According to r²SCAN+D3(BJ), Sr6GeN2 (C2/m) has a density of states within about 0.2 eV of the Fermi energy of 0.517 states/eV per atom.
At the r²SCAN+rVV10 level, YNi6Ge6(10-11) (P6/mmm) (3.8 Å film) (remark: doubtful: it includes the strain energy of another functional's geometry) shows a surface energy σ of 1.57 J/m².
According to r2SCAN, Pd7Cu4Ga(10-10) (P-3m1) (11.0 Å film) has an electron work function of 4.73 eV.
According to MS2, Al5P2AsSb2(1 0 0) (Imm2) (4.1 Å film) (remark: doubtful: it includes the strain energy of another functional's geometry) has a surface energy σ of 0.66 J/m².